DFT results

Within DFT (r2SCAN), Pt6Cu5Ge (Cmmm) is found to have a net moment of 0.00 μB/atom.
Within DFT (r2SCAN), the Mg-Zr-In compound Mg$_2$ZrIn$_3$ (No. 65) is found to have a density of 6.17 g/cm³, an energy above competing phases of 7 meV/atom, a cohesive energy of 3.01 eV/atom and a states at Fermi level of 0.31 per eV per atom.
Zr5Ge3 (P63/mcm) was studied in DFT (r2SCAN), where its density equals 7.05 g/cm³, its energy above competing phases equals -13 meV/atom, its cohesive energy equals 5.89 eV/atom and its states at Fermi level equals 0.42 per eV per atom. Experimentally, Zr5Ge3 (P63/mcm) has a density of 7.29 g/cm³ (Mn5Si3 type, x-ray density).
Within HSE06 + SOC, an In$_{0.125}$Al$_{0.5}$Ga$_{0.375}$Sb/InAs heterostructure on InAs(001) is found to have an electron barrier from the first layer into the second of -1.32 eV, a hole barrier from the first layer into the second of 0.492 eV, a calculated first layer's gap of 1.13 eV and a calculated second layer's gap of 0.300 eV.
Within r2SCAN+rVV10 with HSE06 band edges, the Pt(001)–Sr-terminated SrZrO$_3$(101) interface is found to have an electron barrier of 2.33 eV.
Within r2SCAN+rVV10, cubic Si(111)/SiO$_2$(100) (P4$_1$2$_1$2), coincidence cell 2 is found to have a shortest distance across of 1.66 Å.
Pm-3m AuZn(110) on Pnma YFeO3(100) was studied in r2SCAN+rVV10, where its shortest distance across equals 1.94 Å and its interface dipole equals 0.768 eV.
Within r2SCAN+rVV10, rhombohedral SrZrN$_2$(10$\bar{1}$4)/cubic SrS(100) is found to have a work of separation of 0.534 J/m², a shortest distance across of 2.77 Å and an interface dipole of -0.107 eV.
Within r2SCAN+rVV10 with HSE06 band edges, cubic InSb(111)A/SnSe(100) (Pnma) is found to have a valence offset (film less substrate) of 0.496 eV.
Within r2SCAN+rVV10, orthorhombic Sr$_2$Nb$_2$O$_7$(010)/tetragonal Si$_3$Ge(112) [diamond structure (110)] is found to have a work of separation of 1.32 J/m², a shortest distance across of 1.71 Å and an interface dipole of -2.45 eV.
hexagonal YSi$_2$(10$\bar{1}$0)/orthorhombic Bi$_2$O$_2$S(110), coincidence cell 3 was studied in r2SCAN+rVV10 (remark: this method failed a lab check: work of separation), where its work of separation equals 0.610 J/m².
InP0.875Sb0.125/In0.4375Al0.5625As0.3125P0.1875Sb0.5 on InP(001) was studied in HSE06 + SOC, where its electron barrier from the first layer into the second equals 0.728 eV, its hole barrier from the first layer into the second equals -0.358 eV, its calculated first layer's gap equals 0.925 eV and its calculated second layer's gap equals 1.30 eV.
Within r2SCAN+rVV10, I4/mmm NbPd3(112) on P63/mmc Mg(0001) is found to have a work of separation of 2.69 J/m², a shortest distance across of 2.49 Å and a contact potential of 1.14 eV.
Within r2SCAN+rVV10, monoclinic In$_6$S$_7$(001)/hexagonal BeO(10$\bar{1}$0) is found to have a work of separation of 0.566 J/m², a shortest distance across of 2.26 Å and an interface dipole of -0.176 eV.
tetragonal Hf$_2$Si(101)/tetragonal CrO$_2$(110) was studied in r2SCAN+rVV10, where its work of separation equals 5.02 J/m², its shortest distance across equals 1.70 Å and its contact potential equals -2.51 eV.
Within r2SCAN+rVV10, CuAu-type In$_{0.5}$Ga$_{0.5}$As is found to have a net moment of 0.00 μB/atom.